{"formula": "InGaZnO4 in a low-density amorphous state at 5.24 g/cm³", "case": "O atom (bonded to 2 Ga and 1 Zn at 1.84 to 1.92 Å), quenched, defect-free, sample ID 4", "xc": "DFT-r2SCAN", "remark": "such values missed their lab check; a learned potential made the glass", "oxygen-17 quadrupolar coupling C_Q [MHz]": 5.31, "electric field gradient asymmetry parameter": 0.22}